HfZrO4 in P-1, Co on Hf's site, an ordered alloy by r²SCAN → Co site-projected magnetic moment inside the PAW augmentation sphere, defect charge -2 2.69 Bohr magnetons, Co site-projected magnetic moment inside the PAW augmentation sphere, defect charge -3 2.03 Bohr magnetons